Simulation summary

## 4H-SiC [P63mc], Ni on C's site, 4H polytype, quasi-cubic (k) C site, neutral
GGA-PBEsol results
remark: from a small supercell, whose images affect the defect strongly
on-site force constant of Ni along the softest direction: 13.0 eV/Å²
middle eigenvalue of the on-site force-constant matrix of Ni: 17.8 eV/Å²
on-site force constant of Ni along the stiffest direction: 30.8 eV/Å²